Computed values

Task: estimate the r²SCAN+U result for MnCr₂V₃P₆O₂₄ (P1).
Answer: main component Vzz of the EFG tensor at Mn 4.68 ×10²¹ V/m², EFG asymmetry (Mn) 0.06, unsigned quadrupole coupling constant (QCC) of Mn 37.3 MHz and Mn NQR frequency ν_NQR (highest line) 11.2 MHz

Task: estimate the r²SCAN+rVV10 result for CoBaGe (P4/nmm).
Answer: main component Vzz of the EFG tensor at Ba -7.98 ×10²¹ V/m², EFG asymmetry (Ba) 0.15, unsigned quadrupole coupling constant (QCC) of Ba 45.5 MHz, Ba NQR frequency ν_NQR (highest line) 22.9 MHz, main component Vzz of the EFG tensor at Co 1.23 ×10²¹ V/m² and EFG asymmetry (Co) 0.54

Task: estimate the r²SCAN+rVV10 result for GaAuLa₂Te₅ (Cmc2₁).
Answer: main component Vzz of the EFG tensor at Ga -2.54 ×10²¹ V/m², EFG asymmetry (Ga) 0.99, unsigned quadrupole coupling constant (QCC) of Ga 10.5 MHz and Ga NQR frequency ν_NQR (highest line) 6.04 MHz

Q: What does r²SCAN+rVV10 give for C₁₈H₁₃ClN₂O (P1̄)?
A: The main component Vzz of the EFG tensor at O is 14.5 ×10²¹ V/m², the EFG asymmetry (O) is 0.34, the unsigned quadrupole coupling constant (QCC) of O is 8.95 MHz, the O NQR frequency ν_NQR (highest line) is 2.63 MHz, the main component Vzz of the EFG tensor at Cl is 35.0 ×10²¹ V/m² and the EFG asymmetry (Cl) is 0.11.